Task: estimate the vdW-DF2 result for Mg₃MoP₄ (Pmn2₁, #31).
Answer: formation energy -0.53 eV/atom

Task: estimate the HSE06 result for ScMo₅ (Cmmm, #65) (remark: doubtful: it includes the strain energy of another functional's geometry).
Answer: formation energy 0.05 eV/atom

Task: estimate the SevenNet-0 (machine-learned potential) result for RbNa₂P (R-3m, #166) (remark: doubtful: it relaxed to a cell whose proportions differ from the given one's by over 8%).
Answer: formation energy -0.22 eV/atom

Task: estimate the PBEsol result for Cd2Mg2SeS3 (C2).
Answer: formation energy -0.99 eV/atom